[TASK] substitutional W on an In site near the amorphous HfO2/amorphous In3GaZn2O8 interface, a-In3GaZn2O8 side of interface 1, d = 1.3 Å (remark: one site in one model; a metastable level in HSE06; the glass itself may hold the carrier; includes a wider rearrangement of the stack; the same calculation in HSE06 missed its lab check): (+3/+2) charge transition level above the VBM of amorphous In3GaZn2O8 = 1.67 eV, (+2/+1) charge transition level above the VBM of amorphous In3GaZn2O8 = 1.57 eV
[TASK] an O vacancy near the interface of amorphous Al2O3 on amorphous In3GaZn2O8, 1.4 Å into the amorphous In3GaZn2O8 from interface 2, at a site bonded to 1 Ga + 2 In + 1 Zn (remark: one site in one model; a metastable level in HSE06; the glass itself may hold the carrier; not converged with the cell's size; a lower structure may be missing; the same calculation in HSE06 missed its lab check): (+2/+1) charge transition level above the VBM of amorphous In3GaZn2O8 = 1.64 eV